DFT results

Y2Ir (Pnma) was studied in DFT (r2SCAN), where its mean Bader basin volume V_Bader of Y equals 17.4 Å³ and its mean Bader basin volume V_Bader of Ir equals 38.7 Å³. Sc2ZrZn5 (I4/mmm, #139) was studied in DFT (r2SCAN), where its reflectivity for light of wavelength 450 nm equals 49 %, its reflectivity for light of wavelength 550 nm equals 52 %, its reflectivity for light of wavelength 633 nm equals 53 % and its reflectivity for light of wavelength 650 nm equals 53 %.